DFT results

We ran PBEsol on HSE06 geometries on the V_Ge-H_i associate in diamond-cubic germanium [Fd-3m, #227] (at the measured lattice, charge 0, spin 1/2, about Cs symmetry, nucleus: Ge with 4 Ge at 2.45 Å, 4.14 Å from the atom with the most spin) (remark: probably depends on the cell's size; sensitive to the k-mesh; rough, as it's sensitive to the k-mesh; the isotropic part lacks core polarization) and found that its isotropic ⁷³Ge hyperfine coupling a is -5.21 MHz and its axial ⁷³Ge hyperfine coupling b (A∥ = a + 2b) is -1.64 MHz. When Ir on Ge's site in rutile GeO2 [P42/mnm] (charge +1, spin 1, about D2h symmetry, nucleus: Ge with 6 O at 1.87 to 1.95 Å, 3.47 Å from the atom with the most spin, mean of 4 alike) is calculated with r²SCAN on HSE06 geometries (remark: the isotropic part lacks core polarization), the isotropic ⁷³Ge hyperfine coupling a is 1.13 MHz and the axial ⁷³Ge hyperfine coupling b (A∥ = a + 2b) is -0.03 MHz.